monoclinic hafnium oxide, Bi at the Hf position (Bi_Hf), net spin 0 μB at charge +1 and 1 μB at charge 0 / HSE06 (remark: one charge is never the lowest (negative U); such values missed their lab check) / emission width at 0 K (electron capture at charge +1): 0.64 eV
gas-phase reaction Te(SiH3)Cl → TeCl + SiH3 / CCSD(T)//PBE0-D3(BJ) (remark: spin-orbit coupling is treated only roughly) / bond dissociation enthalpy at 298 K: 246.0 kJ/mol